DFT results

formula & symmetry & functional & remark & result \\
\hline
Mn2CoZn & P4mm & r2SCAN & - & DOS near E$_F$ (about ±0.2 eV) 0.743 states/eV per atom; mean magnitude of the group velocity on the Fermi surface 2.688 10⁵ m/s; spin polarisation of the electronic states near the Fermi level -49.41 %; maximum local spin moment 3.960 μB \\
BaCoPtP2 & I-4m2 & PBEsol & - & transverse sound velocity v$_t$ of the polycrystalline aggregate 2.333 km s⁻¹; elastic Debye temperature θ$_D$ 291.6 K \\
TiAl$_2$ZnO$_6$ & R3 & r2SCAN+D3(BJ) & - & formation energy from the elements -3.0 eV atom⁻¹ \\
CdLi$_2$SiSeSTe$_2$ & Cm & r2SCAN+D3(BJ) & - & theoretical band gap 1.3 eV \\
Ba2CaMoO6 & C2/m & revTPSS & doubtful: it includes the strain energy of another functional's geometry & formation energy from the elements -2.7 eV atom⁻¹ \\
MgTl$_{2}$SiTe$_{4}$ & I$\bar{4}$2m & AM05 & - & softest optical mode frequency at q = 0 (negative if unstable) 21.82 1/cm \\
Mg3Zn2Se5 & R-3m & HSE06 & - & cell volume per atom 20 Å³/atom \\
YKSe$_2$ & R3m & PBEsol & - & cell volume per atom 28 Å³/atom \\